Computed values

Formula & System & Functional & Remark & Minimum energy thermochemically required for the reaction at 0 K [eV] \\
\hline
the gas-phase dissociative electron attachment e⁻ + SeMeCl → SeMe⁻ + Cl & - & CCSD(T)//ωB97X-D3(BJ) & not checked against measurements & 0.86 \\
gas-phase dissociative electron attachment e⁻ + SeH(SMe) → Se(SMe)⁻ + H & - & PBE0-D3(BJ)//ωB97X-D3(BJ) & not checked against measurements & 0.93 \\
the gas-phase ion-pair formation e⁻ + MoF(NH2) → MoF⁺ + NH2⁻ + e⁻ & - & PBE0-D3(BJ)//ωB97X-D3(BJ) & not checked against measurements & 10.94 \\
gas-phase dissociative ionization e⁻ + ZrMeCl3 → ZrCl3⁺ + CH3 + 2 e⁻ & - & ωB97M-V//ωB97X-D3(BJ) & not checked against measurements & 10.89 \\
the gas-phase dissociative ionization e⁻ + CF3OCF=CF2 → CF3O + C2F3⁺ + 2 e⁻ & parent molecule: perfluoro(methyl vinyl ether) & B2GP-PLYP-D3(BJ)//ωB97X-D3(BJ) & this method's mean absolute error is over its lab check's limit; a ground state's spin is unsure & 14.67 \\
electron-induced loss of a singly charged oxygen cation from gas-phase ReO2F2 leaving neutral ReOF2 and 2 free electrons & - & B2GP-PLYP-D3(BJ)//ωB97X-D3(BJ) & not checked against measurements & 19.47 \\
gas-phase dissociative ionization e⁻ + GaBr3(PMe3) → GaBr3⁺ + PMe3 + 2 e⁻ & - & B2GP-PLYP-D3(BJ)//ωB97X-D3(BJ) & not checked against measurements & 12.00 \\
gas-phase dissociative ionization e⁻ + C3F8 → n-C3F7 + F⁺ + 2 e⁻ & parent molecule: octafluoropropane & ωB97M-V//ωB97X-D3(BJ) & - & 22.75 \\